Calculated properties

[DFT-r2SCAN] boron at the [1-10] tilt Σ11 (113) symmetric coincidence-site-lattice grain boundary in FCC Ir, solute on the most highly compressed Ir site, 0.86 nm² of boundary per solute atom (remark: this method missed its lab check; the solute relaxes over 1 Å off that site): energy of the segregated solute minus that of the solute on an interstitial site in bulk Ir = 0.52 eV